Crystal  Space group  Case  Theory  Remark  Result  expt.
WMoS2Se2  P3m1, trigonal  -  PBE+D3(BJ)  -  average volume per atom 18.6 Å³/atom  -
CrNbS2O10  P4  -  GGA-PBEsol  -  average volume per atom 11.3 Å³/atom  -
HfTiSi4  Amm2  -  PET-OMat-S (machine-learned potential)  -  compression modulus 128 GPa  -
SnZnTe2  I4/mcm, tetragonal  -  RPBE  -  E_f 0.07 eV/atom  -
Ta5WC6  C2/m, monoclinic  -  GGA-PBEsol  -  mean distance d_avg of the 6 nearest atoms from the W site 2.209 Å  -
Y4Pd4InBi  P4/m, tetragonal  -  LAK  -  N(E) within ~0.2 eV of EF 0.580 states/eV per atom  -
CoPtNi2Si4  Pm, monoclinic  -  r²SCAN  -  average volume per atom 12.6 Å³/atom  -
Cd3ZnS4  Cmmm, orthorhombic  -  AM05  -  theoretical minimum direct band gap 0.179 eV  -
Ba2ZrTiO6  Pmm2, orthorhombic  -  PW91  doubtful  directionally averaged hole effective mass (harmonic mean) 1.267 mₑ  -
LiPdGa2  Fm-3m  +2.4% biaxial strain in the (001) plane, other dimensions held  GGA-PBE  -  N(E) within ~0.2 eV of EF 0.266 states/eV per atom; ⟨vF⟩ 9.961 10⁵ m/s  -
WSSe  -  two-dimensional structure, +3% uniaxial strain in its plane, at right angles to a shortest lattice vector  GLLB-SC  -  directionally averaged hole effective mass (harmonic mean) 0.405 mₑ  -
SiO2  C2/c, monoclinic  -0.75% biaxial strain in the (001) plane  HSE  -  theoretical band gap 7.36 eV  unstrained SiO2 (amorphous, fused silica): band gap = 9.0 eV (298 K)
In2Ga5N7  I-4m2  +1.6% biaxial strain in the (001) plane  SevenNet-0+D3(BJ) (machine-learned potential)  -  average volume per atom 12.8 Å³/atom  -
Al3InP4  P-43m, cubic  +0.5% uniaxial strain along [001]  GFN1-xTB (tight binding)  -  minimum optical phonon frequency ω_min at the Γ point (imaginary modes negative) 78.50 cm⁻¹  -
zinc blende CuCl  F-43m, cubic  started as R3m  PET-MAD-S 1.6 (machine-learned potential)  -  energy difference ΔE with respect to the wurtzite phase 2.05 meV per atom  -
CaCuP  P63/mmc, hexagonal  +3% uniaxial strain along [0001]  r²SCAN  -  average volume per atom 18.7 Å³/atom  -